Simulation summary

When the reaction AlI3* → AlI2* + I* on Al-terminated Al3Ta(110) precovered with 17.2 Al per nm² (1.4 nm² cell) is calculated with optB88-vdW//rev-vdW-DF2 (remark: the same calculation in rev-vdW-DF2 missed its lab check on clean surfaces' barriers), the Ea from the adsorbed reactant is 0.08 eV, the apparent activation energy relative to the gas-phase reactant is -1.58 eV and the ΔETS relative to the clean surface (gas-phase reference for both) is 0.74 eV. We ran r²SCAN on Li on Al's site in GaAl7N8 in Cm (an ordered alloy, on the 2a site with 4 N neighbours at a mean 1.90 Å) and found that its Bader charge of the Li atom in charge state -2 is 0.87 e.